First-principles data

rock-salt niobium carbide (#225), Ag replacing Nb, 1 in 16 by SG4 → density of states within about 0.4 eV of the Fermi energy 0.413 states/eV per atom
Sn4Se3S (Cm) by rev-vdW-DF2 → mean interatomic distance between selenium and its 5 nearest neighbouring atoms 2.958 angstrom, mean interatomic distance between sulfur and its 5 nearest neighbouring atoms 2.934 angstrom
C4Hf2NbTi (#10) by TM → density of states within about 0.4 eV of the Fermi energy 0.243 states/eV per atom
Ge2PdSrZn (#119) by GGA-PBEsol → min. optical phonon freq. at Γ (imag. as negative) 45.57 cm^-1